{"formula": "gaseous W(NtBu)(NMe2)", "case": "name: (tert-butylimido)(dimethylamido)tungsten", "xc": "ωB97X-D3(BJ)", "remark": "a ground state's spin is unsure", "q_Hirshfeld(W) [e]": 0.35, "q_Hirshfeld(NtBu) [e]": -0.25, "Hirshfeld charge of the dimethylamido group [e]": -0.09, "Hirshfeld spin population on the W atom": 2.92, "Hirshfeld ρ_spin(NtBu)": -0.02, "Hirshfeld spin population of the NMe2 group": 0.09}